* monoclinic KAlBi (C2/c, No. 15): r2SCAN volume per atom 37 A^3/atom
* cubic ordered Hf0.5Zr0.5Fe2 (F-43m, No. 216): r2SCAN volume per atom 15 A^3/atom